First-principles data

hexagonal silica (SiO₂) in P6₂22, hexagonal, +1% uniaxial strain along [0001] / GGA-PBEsol / E_strained − E_unstrained: 0.415 meV/atom / uniaxial normal stress (compression negative): 1.002 GPa
HfTiO4 in Pmmm, -1.5% uniaxial strain along [010] / PET-OMat-S (machine-learned potential) / E_strained − E_unstrained: 3.256 meV/atom / uniaxial normal stress (compression negative): -5.986 GPa
orthorhombic BaSrHfTiO₆ in Pmmm, orthorhombic, -3% uniaxial strain along [001] / GGA-PBEsol / E_strained − E_unstrained: 10.34 meV/atom / uniaxial normal stress (compression negative): -8.453 GPa
monoclinic In₂GaAlO₆ in Cm, monoclinic, -1.2% uniaxial strain along [100] / GGA-PBE / E_strained − E_unstrained: 0.580 meV/atom / uniaxial normal stress (compression negative): -1.143 GPa
monoclinic SrLa₂P₂Cl₂ in Cc, monoclinic, +0.5% biaxial strain in the (001) plane / GGA-PBEsol / E_strained − E_unstrained: 0.167 meV/atom / mean biaxial stress (tension positive): 0.279 GPa
Sn₂ZnO₃, two-dimensional crystal, +2% biaxial strain in its plane / GGA-PBE / E_strained − E_unstrained: 4.944 meV/atom / mean in-plane 2D stress (positive = tensile): 1.085 N/m
trigonal ordered CdS₀.₅Se₀.₅ in P3m1, trigonal, +1.5% uniaxial strain along [0001], other dimensions held / GGA-PBEsol / E_strained − E_unstrained: 1.433 meV/atom / uniaxial normal stress (compression negative): 1.346 GPa
AlNO4 in P3121, +4.5% shear strain between [0001] and [1-100] / PET-MAD-S 1.6 (machine-learned potential) / E_strained − E_unstrained: 3.311 meV/atom / τ_shear: 2.284 GPa
rhombohedral Mg₅Zn₂O₇ in R-3m, rhombohedral, +3% uniaxial strain along [11-20] / GGA-PBEsol / E_strained − E_unstrained: 6.482 meV/atom / uniaxial normal stress (compression negative): 7.356 GPa
tetragonal Pb₂SnTiO₆ in P4mm, tetragonal, -3% biaxial strain in the (001) plane / PET-OMat-S (machine-learned potential) / E_strained − E_unstrained: 0.906 meV/atom / mean biaxial stress (tension positive): -0.287 GPa
GaAl3O6 in R-3, +1% biaxial strain in the (0001) plane / GGA-PBEsol / E_strained − E_unstrained: 2.709 meV/atom / mean biaxial stress (tension positive): 4.894 GPa
monoclinic Ge₂Si in C2/m, monoclinic, +0.5% biaxial strain in the (010) plane / PET-OMAD-S (machine-learned potential) / E_strained − E_unstrained: 0.526 meV/atom / mean biaxial stress (tension positive): 0.763 GPa
tetragonal TaWC₂ in P4/mmm, tetragonal, +1.2% biaxial strain in the (001) plane / SevenNet-l3i5 (machine-learned potential) / E_strained − E_unstrained: 5.638 meV/atom / mean biaxial stress (tension positive): 6.684 GPa
monoclinic ScInSi₂O₇ in C2, monoclinic, +1% uniaxial strain along [010] / DFT-LDA / E_strained − E_unstrained: 0.429 meV/atom / uniaxial normal stress (compression negative): 1.177 GPa
Cu2TlInSe4 in I-4, +2.4% uniaxial strain along [001], other dimensions held / PET-OMAD-S (machine-learned potential) / E_strained − E_unstrained: 3.134 meV/atom / uniaxial normal stress (compression negative): 1.669 GPa
orthorhombic MnFeCo₂Ni₄ in Pmm2, orthorhombic, -0.5% uniaxial strain along [001] / PET-OMat-S (machine-learned potential) / E_strained − E_unstrained: 0.104 meV/atom / uniaxial normal stress (compression negative): -0.605 GPa
Ni2AgSn in Fm-3m, +1.5% uniaxial strain along [111] / PET-MAD-S 1.6 (machine-learned potential) / E_strained − E_unstrained: 1.488 meV/atom / uniaxial normal stress (compression negative): 2.131 GPa
monoclinic SnGeSi₂O₈ in Pm, monoclinic, +1.6% uniaxial strain along [001] / rigid-ion Morse (force field) / E_strained − E_unstrained: 2.380 meV/atom / uniaxial normal stress (compression negative): 5.040 GPa
tetragonal ordered ZnSe₀.₅S₀.₅ in P-4m2, tetragonal, -1% biaxial strain in the (001) plane / GGA-PBEsol / E_strained − E_unstrained: 1.247 meV/atom / mean biaxial stress (tension positive): -0.877 GPa
rhombohedral GeSb₂SeTe₃ in R3m, rhombohedral, +2.4% uniaxial strain along [0001], other dimensions held / GGA-PBEsol / E_strained − E_unstrained: 2.584 meV/atom / uniaxial normal stress (compression negative): 1.263 GPa
carbon (C), two-dimensional crystal, +0.5% biaxial strain in its plane / r²SCAN / E_strained − E_unstrained: 1.747 meV/atom / mean in-plane 2D stress (positive = tensile): 2.108 N/m
orthorhombic Sr₂HfTiO₆ in Amm2, orthorhombic, +3% biaxial strain in the (001) plane, other dimensions held / PET-OMat-S+D3(BJ) (machine-learned potential) / E_strained − E_unstrained: 25.66 meV/atom / mean biaxial stress (tension positive): 9.650 GPa
orthorhombic Pt₅NiSi₃ in Amm2, orthorhombic, -1% biaxial strain in the (001) plane / CHGNet 0.3.0 (machine-learned potential) (remark: doubtful: it relaxed to a cell whose proportions differ from the given one's by over 8%) / E_strained − E_unstrained: 1.614 meV/atom / mean biaxial stress (tension positive): -1.695 GPa
tetragonal Hf₂NbTiO₈ in P-42m, tetragonal, +0.75% biaxial strain in the (001) plane / SevenNet-0 (machine-learned potential) / E_strained − E_unstrained: 1.417 meV/atom / mean biaxial stress (tension positive): 2.767 GPa
Ga3AlP3As in Cm, +1.5% biaxial strain in the (001) plane / GFN1-xTB (tight binding) / E_strained − E_unstrained: 3.571 meV/atom / mean biaxial stress (tension positive): 1.685 GPa
rhombohedral ordered Ga₀.₇₅Al₀.₂₅As in R3m, rhombohedral, +2% uniaxial strain along [1-100], other dimensions held / GGA-PBEsol / E_strained − E_unstrained: 3.686 meV/atom / uniaxial normal stress (compression negative): 2.562 GPa
trigonal Ga₃P₂As in P3m1, trigonal, +0.8% biaxial strain in the (0001) plane / CHGNet 0.3.0+D3(BJ) (machine-learned potential) / E_strained − E_unstrained: 0.869 meV/atom / mean biaxial stress (tension positive): 0.739 GPa
trigonal Cu₂InGaO₄ in P-3m1, trigonal, +2.4% biaxial strain in the (0001) plane, other dimensions held / PBE+D4 / E_strained − E_unstrained: 10.56 meV/atom / mean biaxial stress (tension positive): 5.735 GPa
mullite-type Bi₂Al₄O₉, +2.25% shear strain between [001] and [010] / GGA-PBEsol / E_strained − E_unstrained: 1.546 meV/atom / τ_shear: 1.833 GPa
tetragonal Pb₃ZrTi₂O₉ in P4mm, tetragonal, +3% uniaxial strain along [110], other dimensions held / SevenNet-l3i5 (machine-learned potential) / E_strained − E_unstrained: 7.715 meV/atom / uniaxial normal stress (compression negative): 5.552 GPa
rhombohedral CoNi₃Si₈ in R-3m, rhombohedral, -0.5% biaxial strain in the (0001) plane / PET-MAD-S 1.6 (machine-learned potential) / E_strained − E_unstrained: 0.701 meV/atom / mean biaxial stress (tension positive): -1.748 GPa
Ta2O5 in C2/m, -0.5% biaxial strain in the (001) plane / SevenNet-l3i5 (machine-learned potential) / E_strained − E_unstrained: 0.812 meV/atom / mean biaxial stress (tension positive): -1.900 GPa